DFT results

compound & space group & method & result \\
\hline
RbGeBr2Cl & #123 & r²SCAN+rVV10 & formation energy -1.28 eV per atom \\
TiNbAuAl & #47 & r2SCAN & logarithmic volume derivative of the magnetic moment 4.22; K 151 GPa \\
C2H7MnO8P & #14 & HSE06 & highest Mn on-site moment magnitude within atom-centered spheres 4.20 μ_B \\
VNiGa & #194 & r2SCAN & bulk modulus 157 GPa \\